Compound  Space group  Case  Functional  Remark  Result  measured
LuTe  P63/mmc  I substituting for Te, 5.56% I  DFT-PBEsol  -  electronic DOS in a window of about ±0.4 eV centered on the Fermi energy 0.673 states/eV per atom  -
CoFe  Cmmm  -  DFT-r2SCAN  -  magnetic moment 2.31 μB/atom  CoFe (phase not stated): saturation moment per atom = 2.4 μB (293 K)
ordered GeS0.5Te0.5  Cm  (010) surface, 8.1 Å thick film  HSE06@PBE  -  computed minimum direct energy gap 1.609 eV  -
Si7C3Ge4  R3m  neutral C vacancy (site 2 of 3), 42-atom cell, from the pure elements  DFT-PBEsol  -  E_form -0.62 eV  -
TaNbSi  P3m1  -  DFT-PBE  -  C13 143.7 GPa; C33 259.3 GPa; C44 77.46 GPa; isotropic Poisson ratio (VRH) 0.392; vL (polycrystal) 4.731 km/s; transverse elastic wave velocity in the polycrystal 1.997 km/s  -
calcium fluoride (CaF2)  -  slab model of the (010) surface, ca. 8 Å thick, outermost fluorine exchanged for bromine  DFT (LDA)  -  CBM depth below vacuum 4.08 eV  -
Ir2PtNiSi4  Pm  neutral Si vacancy (site 3 of 4), 32-atom cell, from the pure elements  DFT-r2SCAN  doubtful: it includes the strain energy of another functional's geometry  E_form 3.00 eV  -
aluminum antimonide (AlSb)  -  (110) surface, 17.6 Å thick film  DFT-PBE  -  surface energy per unit area 0.55 J/m2  -
TiVO4  Pmn21  (100) surface, 8.7 Å film  DFT-PBE  -  magnetic moment 0.17 μB/atom  -
Sr2HfTiO6  I4/m  (100) surface, 8.4 Å thick film  DFT-PBEsol  -  CBM depth below vacuum 3.13 eV  -
HfTaSe4  P-3m1  neutral Hf vacancy, 24-atom cell, from the pure elements  optB88-vdW  -  E_form 6.62 eV  -
SnC7  P-43m  -  GFN1-xTB (tight binding)  -  computed largest gap near EF 2.844 eV; computed gap between the highest occupied and lowest unoccupied levels 2.844 eV  -